At the HISS level, extra H atom at an interstitial site near the amorphous Al₂O₃/amorphous SiO₂ interface (0.7 Å into the amorphous SiO2 from interface 1, bonded to 1 O at charge +1, bonded to 2 Al at charge -1) (remark: one site in one model; its depth differs with its charge; the same calculation in HSE06 missed its lab check) shows a transition level above valence band of amorphous Al2O3 (+1/-1) of 4.39 eV.
According to HSE06 hybrid DFT, H_i close to the Ge(001)–Al₂O₃ boundary (3.9 Å into the Ge from interface 1, the upper (001) face of Ge against Al2O3, bonded to 2 Ge at charge +1, bonded to 1 Ge at charge -1) (remark: one site in one model; a metastable level; this method missed its lab check) has a transition level above valence band of amorphous Al2O3 (0/-1) of 2.57 eV and a transition level below conduction band of amorphous Al2O3 (0/-1) of 2.87 eV.